Calculated properties

Crystal  Symmetry  Theory  Second-order elastic constant C44 [GPa]  Second-order elastic constant C55 [GPa]  Second-order elastic constant C66 [GPa]  Second-order elastic constant C15 [GPa]  Second-order elastic constant C25 [GPa]  Second-order elastic constant C35 [GPa]
La-Ru-Al compound La2Ru2Al3  No. 12  r2SCAN  76.9  48.1  13.7  4.1  2.7  19.3